Compound & Symmetry & Case & Theory & Remark & Result \\
\hline
orthorhombic TiSi$_2$ & Fddd & random distribution of interstitial carbon, concentration of 2.9 per 100 host sites, no thermal vibrations, isotropic average & LDA + Kubo-Greenwood on PBEsol geometries & not checked against measurements & ρ$_0$ 55.1 μΩ-cm; ratio of residual resistivity ρ$_0$ to defect content 19 μΩ cm per % of sites \\
cubic Cu & Fm$\bar{3}$m & randomly distributed Al_Cu substitutional defects, concentration of 5.8 per 100 host sites, no thermal vibrations, isotropic average & r2SCAN + Kubo-Greenwood on PBEsol geometries & not checked against measurements & ρ$_0$ 5.2 μΩ-cm; ratio of residual resistivity ρ$_0$ to defect content 0.90 μΩ cm per % of sites \\
orthorhombic PtSi & Pnma & random distribution of platinum vacancies, mean over directions with stationary atoms, defect-to-lattice-site ratio 3.0:100, or 6% of the platinum positions & LDA + Kubo-Greenwood on PBEsol geometries & not checked against measurements; the perfect host distorts too; part may come from the host's own distortion & ρ$_0$ 86.6 μΩ-cm; ratio of residual resistivity ρ$_0$ to defect content 29 μΩ cm per % of sites \\
TiN & Fm-3m & randomly placed O atoms on N sites, 2.9 per 100 lattice sites, or 6% of the N sites, atoms at rest, averaged over directions & r2SCAN + Kubo-Greenwood on PBEsol geometries & not checked against measurements & ρ$_0$ 14.1 μΩ-cm; ratio of residual resistivity ρ$_0$ to defect content 4.9 μΩ cm per % of sites \\
cubic Ir & Fm$\bar{3}$m & random distribution of interstitial oxygen, concentration of 5.8 per 100 host sites, no thermal vibrations, isotropic average & PBEsol + Kubo-Greenwood & not checked against measurements & ρ$_0$ 28.5 μΩ-cm; ratio of residual resistivity ρ$_0$ to defect content 4.9 μΩ cm per % of sites \\
cubic RhAl & Pm$\bar{3}$m & randomly distributed Rh_Al substitutional defects, mean over directions with stationary atoms, defect-to-lattice-site ratio 6.1:100, or 12% of the aluminum positions & r2SCAN + Kubo-Greenwood on PBEsol geometries & not checked against measurements & ρ$_0$ 175 μΩ-cm; ratio of residual resistivity ρ$_0$ to defect content 29 μΩ cm per % of sites \\
Mo$_{80}$Al$_{20}$ (amorphous) & - & melt-and-quench structure, atoms held fixed & r2SCAN + Kubo-Greenwood on PBEsol geometries & this method missed its lab check on glasses; one sample is partly crystalline; not fully relaxed; a learned potential made the glass & ρ$_{res}$ 130 μΩ-cm \\
Ir$_{80}$N$_{20}$ (amorphous) & - & melt-and-quench structure, atoms held fixed & LDA + Kubo-Greenwood on PBEsol geometries & the same calculation in r2SCAN missed its lab check on glasses; some light atoms bonded to each other; a learned potential made the glass & ρ$_{res}$ 116 μΩ-cm \\
amorphous CoAl & - & melt-quenched, begun with parallel moments, atoms at rest, two spin channels in parallel & r2SCAN + Kubo-Greenwood on PBEsol geometries & the same calculation in PBEsol missed its lab check on glasses; spin mixing could raise it; this functional tends to overestimate metals' moments; a learned potential made the glass & ρ$_{res}$ 191 μΩ-cm \\
Ta$_{30}$Al$_{45}$N$_{25}$ (amorphous) & - & melt-and-quench structure, atoms held fixed & r2SCAN + Kubo-Greenwood on PBEsol geometries & this method missed its lab check on glasses; a learned potential made the glass & ρ$_{res}$ 259 μΩ-cm \\
trigonal Ta$_2$N & P$\bar{3}$m1 & randomly distributed Si_Ta substitutional defects, mean over directions with stationary atoms, defect-to-lattice-site ratio 3.0:100, or 5% of the tantalum positions & LDA + Kubo-Greenwood on PBEsol geometries & not checked against measurements; many defects may have changed form on relaxing & ρ$_0$ 38.6 μΩ-cm; ratio of residual resistivity ρ$_0$ to defect content 13 μΩ cm per % of sites \\
orthorhombic Ni$_5$Al$_3$ & Cmmm & random distribution of aluminum vacancies, mean over directions with stationary atoms, defect-to-lattice-site ratio 6.2:100, or 17% of the aluminum positions & PBEsol + Kubo-Greenwood & not checked against measurements; the extrapolation to zero broadening is over 20% unsure & ρ$_0$ 75.5 μΩ-cm; ratio of residual resistivity ρ$_0$ to defect content 12 μΩ cm per % of sites \\
rhombohedral CaSi$_2$ & R$\bar{3}$m & random distribution of calcium vacancies, mean over directions with stationary atoms, defect-to-lattice-site ratio 6.1:100, or 18% of the calcium positions & PBEsol + Kubo-Greenwood & not checked against measurements; over 15% unsure, as the sampled cells differ & ρ$_0$ 255 μΩ-cm; ratio of residual resistivity ρ$_0$ to defect content 42 μΩ cm per % of sites \\
orthorhombic PdSi & Pnma & anti-site disordering, LRO parameter 0.75, ordered = 1, random = 0, no phonons, orientation-averaged & r2SCAN + Kubo-Greenwood on PBEsol geometries & not checked against measurements; a cell changed shape, which a film might not allow & ρ$_0$ 149 μΩ-cm \\
HfN & Fm-3m & randomly placed Si atoms on Hf sites, 2.9 per 100 lattice sites, or 6% of the Hf sites, atoms at rest, averaged over directions & LDA + Kubo-Greenwood on PBEsol geometries & not checked against measurements & ρ$_0$ 27.8 μΩ-cm; ratio of residual resistivity ρ$_0$ to defect content 9.6 μΩ cm per % of sites \\
PdAl & P213 & randomly placed Al vacancies, 6.2 per 100 lattice sites, or 12% of the Al sites, atoms at rest, averaged over directions & LDA + Kubo-Greenwood on PBEsol geometries & not checked against measurements & ρ$_0$ 66.1 μΩ-cm; ratio of residual resistivity ρ$_0$ to defect content 11 μΩ cm per % of sites \\
cubic Al$_3$Zr & Pm$\bar{3}$m & randomly distributed Zr_Al substitutional defects, mean over directions with stationary atoms, defect-to-lattice-site ratio 5.8:100, or 8% of the aluminum positions & PBEsol + Kubo-Greenwood & not checked against measurements & ρ$_0$ 99.9 μΩ-cm; ratio of residual resistivity ρ$_0$ to defect content 17 μΩ cm per % of sites \\
NiSi & Pnma & randomly placed interstitial H atoms, 12.0 per 100 lattice sites, atoms at rest, averaged over directions & PBEsol + Kubo-Greenwood & not checked against measurements; over 15% unsure, as the sampled cells differ; the extrapolation to zero broadening is over 20% unsure & ρ$_0$ 8.9 μΩ-cm; ratio of residual resistivity ρ$_0$ to defect content 0.74 μΩ cm per % of sites \\
cubic NiSi$_2$ & Fm$\bar{3}$m & randomly distributed Si_Ni substitutional defects, mean over directions with stationary atoms, defect-to-lattice-site ratio 2.9:100, or 9% of the nickel positions & LDA + Kubo-Greenwood on PBEsol geometries & not checked against measurements & ρ$_0$ 39.1 μΩ-cm; ratio of residual resistivity ρ$_0$ to defect content 13 μΩ cm per % of sites \\
hexagonal Ru & P6$_3$/mmc & random distribution of interstitial oxygen, concentration of 3.1 per 100 host sites, no thermal vibrations, isotropic average & r2SCAN + Kubo-Greenwood on PBEsol geometries & not checked against measurements & ρ$_0$ 18.6 μΩ-cm; ratio of residual resistivity ρ$_0$ to defect content 6.0 μΩ cm per % of sites \\
cubic TaC & Fm$\bar{3}$m & randomly distributed S_C substitutional defects, mean over directions with stationary atoms, defect-to-lattice-site ratio 2.9:100, or 6% of the carbon positions & PBEsol + Kubo-Greenwood & not checked against measurements & ρ$_0$ 29.4 μΩ-cm; ratio of residual resistivity ρ$_0$ to defect content 10 μΩ cm per % of sites \\
IrSi & Pnma & randomly placed interstitial O atoms, 12.0 per 100 lattice sites, atoms at rest, averaged over directions & PBEsol + Kubo-Greenwood & not checked against measurements; the true value may be far higher, owing to localization; part may come from the host's own distortion; a cell changed shape, which a film might not allow & ρ$_0$ 422 μΩ-cm; ratio of residual resistivity ρ$_0$ to defect content 35 μΩ cm per % of sites \\
Ta & Im-3m & randomly placed Si atoms on Ta sites, 12.0 per 100 lattice sites, atoms at rest, averaged over directions & r2SCAN + Kubo-Greenwood on PBEsol geometries & not checked against measurements & ρ$_0$ 68.4 μΩ-cm; ratio of residual resistivity ρ$_0$ to defect content 5.7 μΩ cm per % of sites \\
hexagonal Ti$_3$Al & P6$_3$/mmc & random distribution of titanium vacancies, mean over directions with stationary atoms, defect-to-lattice-site ratio 6.2:100, or 8% of the titanium positions & PBEsol + Kubo-Greenwood & not checked against measurements; unreliable and perhaps mostly an artifact, as the method gives even the perfect crystal a sizable resistivity; the host has few or slow carriers, so it may be off severalfold & ρ$_0$ 179 μΩ-cm; ratio of residual resistivity ρ$_0$ to defect content 29 μΩ cm per % of sites \\